LiVO2 (R-3m): calculated and measured properties

Lattice constant c: calculated: DFT-PBEsol 14.89 Å | expt.: 14.75 Å (layered); 14.7 Å (α-NaFeO2 type); 14.87 Å (O3)
Density: calculated: DFT-PBEsol 4.546 g/cm³ | expt.: 4.4 g/cm³
Lattice constant a: calculated: DFT-PBEsol 2.764 Å | expt.: 2.83 Å (298 K)